Simulation summary

hexagonal Sc in P6/mmm, hexagonal by WC (remark: doubtful: it includes the strain energy of another functional's geometry) => energy with respect to the hexagonal close-packed structure 57.41 meV/atom
Cd in Im-3m by PET-MAD-S 1.6 (machine-learned potential) => energy with respect to the hexagonal close-packed structure 66.30 meV/atom
Ti in Im-3m by CHGNet 0.3.0 (machine-learned potential) => energy with respect to the hexagonal close-packed structure 16.01 meV/atom
bcc Pd by PET-MAD-S 1.6 (machine-learned potential) => energy with respect to the hexagonal close-packed structure 13.88 meV/atom
cubic Al in Fm-3m, cubic by WC (remark: doubtful: it includes the strain energy of another functional's geometry) => energy with respect to the hexagonal close-packed structure -33.55 meV/atom
bcc Fe, relaxed from bcc by TPSS (remark: doubtful: it includes the strain energy of another functional's geometry) => energy with respect to the hexagonal close-packed structure -283.0 meV/atom
β-Be by AM05 (remark: doubtful: it includes the strain energy of another functional's geometry) => energy with respect to the hexagonal close-packed structure 94.76 meV/atom
4H-Ag in P63/mmc, started as P63/mmc by EAM (force field) => energy with respect to the hexagonal close-packed structure -0.20 meV/atom